DFT results

According to r²SCAN, silver strontium phosphide (Ag₄SrP₂) (R3̄m, #166) has a formation energy of -0.34 eV per atom.

At the optPBE-vdW level, hafnium vanadium oxide (HfV₂O₄) (Imma, #74) shows a magnetic moment of 0.00 μB per atom.

At the rSCAN level, Cs₃KMoO₈W (P3m1, #156) (remark: doubtful: it includes the strain energy of another functional's geometry) shows a formation energy of -2.33 eV per atom.

According to HSE06@PBE, sodium azide (NaN₃) (P4/mmm, #123) has a theoretical smallest direct gap of 3.772 eV.